Computed values

crystal  space group  system  functional  remark  a$_{iso}$(¹⁷O) [MHz]  anisotropic ¹⁷O hyperfine coupling constant b (A∥ = a + 2b) [MHz]  ¹⁷O quadrupolar coupling constant C$_Q$ [MHz]  net unpaired spin inside the atomic Voronoi polyhedron [electrons]
monoclinic HfO2  P21/c  Al on Hf's site next to S on O's site, charge 0, spin 1/2, on the O site with 3 Hf at a mean 2.08 Å, about C1 symmetry, nucleus: O with 3 Hf at 2.05 to 2.14 Å, 2.67 Å from the atom with the most spin  DD-PBE0 on HSE06 geometries  this charge is never the stable one  -9.23  -7.27  2.20  0.044